Computed values

HISS + one-dimensional multiphonon theory with HSE06 coupling run on wurtzite GaN (P63mc), complex of a Li atom occupying a Ga lattice site and F in an interstitial position, M_tot = 1 μ_B at q = -2, M_tot = 0 μ_B at q = -3 (remark: the pair isn't bound at some charges; from an extrapolated curve; other routes probably dominate; such values missed their lab check badly, and real capture can be far faster) finished: direct multiphonon hole capture cross-section at room temperature, charge state -3 = 8.9e-22 cm²
HISS run on cubic Y2O3, Ni atom occupying an Y lattice site, yttrium site having 6 oxygen neighbours, mean distance 2.28 Å, excess of spin-up over spin-down worth 1 μB at charge +2 and 0 μB at charge +1, charge +2 relaxed to a metastable form (remark: the same atoms are lower as another defect; the host also self-traps holes; such values missed their lab check) finished: E_opt (vertical), hole photoionization to the valence band from charge +2 = 1.97 eV
rev-vdW-DF2//r2SCAN+rVV10 run on Si3N4 (amorphous, surface NH2: 4.3 nm⁻², surface NH: 4.3 nm⁻²), etch step (*N)2(*NH)Si(OH) + H2O(g) → (*N)2Si(OH)2···*NH2 (H2O adding across the Si-N back bond (to *NH)), the Si of the starting SiON₃ unit, with bonds of 1.64 Å to O and 1.71, 1.79, 1.86 Å to N, 1.16 nm² cell (remark: r2SCAN+rVV10 missed its lab check on barriers; its edge-sharing tetrahedra may be unusually reactive; one patch of a glass that a learned potential made; one site of one small amorphous model; other bonds change too; the surface is metastable, as it has a lower form) finished: intrinsic activation barrier (referenced to the adsorbed reactants) = 1.97 eV, transition-state energy relative to the separated reactants = 1.29 eV, Ea (reverse) = 2.28 eV
r2SCAN on r2SCAN+rVV10 geometries run on bare Pt(111), Si atom (bonded to 2 N and 2 C) of intact adsorbed SiMe2(NMe2)2, coverage 0.94 per nm² finished: ground-state q_Bader(Si) = 2.89 e, Bader charge of Si with the core hole (hole charge included) = 2.25 e, screening electrons gained by the adsorbate with the core hole (Bader count, which overstates charge transfer) = 0.52